At the r²SCAN+rVV10 level, PH3 on an unpassivated Si0.5Ge0.5(100) film surface, buckled dimers, primitive (2×2) reconstruction (non-dissociative adsorption, θ = 0.82 nm⁻²) (remark: one random arrangement of the alloy) shows a deformation energy of the surface of 0.17 eV, a molecular deformation energy on adsorption of 0.15 eV, an interaction term of the adsorption energy, with adsorbate and surface in their deformed geometries of -1.59 eV, a nonlocal dispersion contribution to the adsorption energy of -0.17 eV, an adsorption ΔZPE of 0.09 eV and a highest harmonic wavenumber of the adsorbate of 2459 cm⁻¹. According to LAK on r²SCAN geometries, an O atom (bonded to 1 In and 2 Ga; 4.00 Å from the defect) at interstitial H (charge -1; as H on metal; nearest metals In at 1.7 Å, Zn at 1.9 Å, Ga at 2.3 Å, Ga at 2.9 Å and In at 3.3 Å) in amorphous In-Ga-Zn oxide (In:Ga:Zn = 1:3:2) (remark: such values missed their lab check; a learned potential made the glass; usually not the lowest form at this charge) has a ¹⁷O quadrupole coupling C_Q (eQV_zz/h) of 4.55 MHz. According to ωB97M-V/C-PCM//B3LYP-D4, the Si–N bond-breaking reaction between HF2⁻ and a cluster mimicking silicon nitride (Si(NH2)3-NHSiF3) under aqueous conditions (extra explicit waters: 3, etchant: 1 M, mechanism: associative) (remark: this method missed its lab check; probably overstates the barrier, as another protonated group would leave first; ωB97M-V's Si-N barriers are far below those from measured etch rates) has a Gibbs free energy barrier at 25 °C (largest rise from the reactants or any preceding minimum) of 82.6 kJ/mol and a log10(k_Eyring/s⁻¹) per bond at 25 °C with 1 mol/L etchant of -1.7. According to transition-state theory on ωB97M-V//r²SCAN+rVV10, the reaction O-H* + Mo(MeCp)(CO)2(NO) → O-Mo(CO)2(NO)* + MeCpH (Mo(MeCp)(CO)2(NO) = dicarbonyl(methylcyclopentadienyl)(nitrosyl)molybdenum) at a full inhibitor layer of aniline (bound by aniline + OH* → C6H6N* + H2O; 4.5 per nm²), less one molecule per cell, on a-Al2O3 (7.2 OH/nm²) (supercell area 1.11 nm², p_gas = 10 Pa) (remark: not checked against measurements; from a constrained structure, not a true saddle; one patch of a glass that a learned potential made; the slab has a lower form; with estimated vibrations) has a log10 of the surface reaction rate constant relative to the adsorbed state, k in s⁻¹, T = 250 °C of -32.9. According to r2SCAN, an In atom (bonded to 5 O; 3.58 Å from the defect) at an O vacancy holding one H (charge -1; as H on metal; the missing O was bonded to 2 In and 1 Ga; nearest metals Ga at 2.1 Å, Ga at 2.3 Å, In at 2.6 Å, In at 2.8 Å and In at 3.5 Å) in InGaZnO4 in the amorphous phase (remark: not checked against measurements; a learned potential made the glass; it may ionize in a larger cell; metals trap two of the electrons, and in HSE06 such forms are almost never as stable as charge +1; without the cell's charged background, about 0.2 eV higher per unit of positive charge; with the core hole its sign may differ) has a ΔE_B(In 1s, initial state) with respect to the pristine-film In average of 0.14 eV and an initial-state chemical shift of the In 1s XPS binding energy from the same atom's defect-free value of -0.06 eV. According to LDA, (Ca, Ti)-codoped w-AlN with Ca on 8.33% and Ti on 8.33% of cation sites ((0001) epitaxial film, 0% biaxial strain, alloy modeled by one Al40Ca4Ti4N48 SQS) (remark: not checked against measurements) has a static dielectric tensor component ε_11 = ε_22 at constant strain (3 ∥ c) of 9.40 and a static k value along c at fixed strain of 11.88. According to RPBE ΔSCF on r²SCAN+rVV10 geometries, a surface Ru atom (bonded to 6 Al and 4 Ru, and to N of the adsorbate; 0.2 Å above the adsorbate-free surface's top heavy atom) beside reacted Co(CO)3(NO) (split into C2CoNO3 (on Al and Ru) and CO (on Ru)) on bare RuAl(110) (coverage 1.00 per nm²) (remark: its lab check passed, but had no case like this; other products may be lower) has a ΔBE(Ru 3d5/2) vs. the substrate peak of 0.62 eV. According to harmonic transition-state theory on RPBE//rev-vdW-DF2, splitting of chemisorbed CH3N(CH2)CCH2 into adsorbed CH2CN(CH2)CH2 and a hydrogen adatom on Si-terminated NiSi2(111) (remark: the barrier may be too low, as DFT didn't follow the whole path) has a log10 of the forward rate coefficient in s⁻¹ at 200 °C of 2.7, a log10 of the forward rate coefficient in s⁻¹ at 300 °C of 4.4, a log10 of the forward rate coefficient in s⁻¹ at 400 °C of 5.6 and a log10 of the reverse rate constant in s⁻¹ at 300 °C, per site at unit coverages of 4.2. According to B2GP-PLYP-D3(BJ)//ωB97X-D3(BJ), the gas-phase dissociative ionization e⁻ + Sn(acac)2 → Sn(acac)⁺ + acac + 2 e⁻ (acac: acetylacetonato) (remark: not checked against measurements) has a minimum energy thermochemically required for the reaction at 0 K of 9.30 eV. At the HSE06 on r²SCAN geometries level, a Ga atom (neighbours O at 1.87, 1.88, 1.90, 2.01 and 2.21 Å; nearest metal Ga at 3.08 Å; 4.47 Å from the defect) at an O vacancy (charge +1; the missing O was bonded to 1 In and 2 Ga; nearest metals Ga at 1.8 Å, Ga at 2.0 Å, In at 3.1 Å, Ga at 3.2 Å and Zn at 3.3 Å) in amorphous In-Ga-Zn oxide (In:Ga:Zn = 1:4:1) (remark: a learned potential made the glass; this form is never the stable one in HSE06) shows a s-orbital spin population in the atom's PAW sphere of 0.004 electrons, a spin-up minus spin-down p occupancy of the atom's PAW sphere of 0.002 electrons and a l = 2 spin population in the atom's PAW augmentation sphere of 0.001 electrons. According to r²SCAN+rVV10, the reaction [C2H4S2]H* + Ru(EtCp)2 → [C2H4S2]Ru(EtCp)* + EtCpH (Ru(EtCp)2 = bis(ethylcyclopentadienyl)ruthenium) at a full inhibitor layer of 1,2-ethanedithiol (bound by ethanedithiol → C2H5S2* + ½ H2; 3.2 per nm²) on clean (0001) surface of ruthenium (simulation cell cross-section 1.57 nm²) has an interatomic distance between the reacting hydrogen and carbon atoms at the transition state of 1.47 angstrom, an interatomic distance between the reacting ruthenium and sulfur atoms at the transition state of 2.34 angstrom, an interatomic distance between the reacting sulfur and hydrogen atoms at the transition state of 1.56 angstrom, a d(Ru–C)_TS, shortest of 5 reacting pairs of 2.16 angstrom and a transition-state Ru···C separation, maximum of 5 reacting pairs of 3.11 angstrom. At the PBE0-D3(BJ)//ωB97X-D3(BJ) level, the gas-phase dissociative ionization e⁻ + InMe(NEtMe) → In(NEtMe)⁺ + CH3 + 2 e⁻ (remark: not checked against measurements) shows a minimum energy thermochemically required for the reaction at 0 K of 7.49 eV.